Simulation summary

Q: What does HSE06 give for MgCd5S4Te2 [P1]?
A: The volume per atom is 28.0 A^3/atom.

Q: What does HSE06 give for InGa2Zn [P4/mmm] (remark: doubtful: it relaxed to a cell whose proportions differ from the given one's by over 8%)?
A: The volume per atom is 20.4 A^3/atom.

Task: estimate the r2SCAN result for Au2In [I4/mmm].
Answer: volume per atom 19.4 A^3/atom

Task: estimate the r2SCAN result for BeZnSeTe [Pmm2] (ε_[001] = +1.5%, uniaxial).
Answer: volume per atom 22.8 A^3/atom